Calculated properties

Crystal & Space group & System & Functional & Result \\
\hline
ordered BaSi₀.₅Ge₀.₅ & Amm2, orthorhombic & - & MACE-MPA-0 (machine-learned potential) & volume per atom 32.6 A^3/atom \\
NaSr₂AcSe₄ & P2/m, monoclinic & - & HSE06 & density 5.018 g/cm^3; avg. NN distance r_NN 3.088 Å; a-axis lattice constant 7.582 Å; b 4.463 Å; lattice parameter c 7.656 Å; conventional-cell β 108.8 ° \\
CaIrRuSi₂ & I4̄m2, tetragonal & - & revTPSS & volume per atom 16.6 A^3/atom \\
Ta₄Nb₄MnFe & Cmmm, orthorhombic & uniaxial [010] strain of +2.4% & r2SCAN+SOC & volume per atom 16.5 A^3/atom \\